First-principles data

## Y4NiCu3 (P4/mmm), on the lattice of Sc4NiCu3
HSE06 results
N(E) within ~0.2 eV of EF: 0.531 states/eV per atom